First-principles data

LaMg3Ga2(11-20) surface (space group P6/mmm)
functional: r2SCAN meta-GGA
workfunction: 3.5 eV

NbW3Mo2(130) surface (space group Imma)
functional: r2SCAN meta-GGA
workfunction: 4.1 eV

Sc3Hf2Sb3(0001) surface (space group P6_3/mcm)
functional: r2SCAN meta-GGA
workfunction: 3.2 eV

Ac3N2(0001) surface (space group R-3m)
functional: r2SCAN meta-GGA
workfunction: 3.4 eV

ZrNbSn(001) surface (space group I4/mmm)
functional: r2SCAN meta-GGA
workfunction: 3.6 eV

NaCd2(11-22) surface (space group P6/mmm)
functional: DFT (PBEsol)
workfunction: 3.3 eV

Mg4Ag3 (space group I4/mmm), (110) surface
functional: r2SCAN meta-GGA
workfunction: 4.1 eV

YPd2In(10-10) surface (space group P6_3/mmc)
functional: r2SCAN meta-GGA
workfunction: 3.9 eV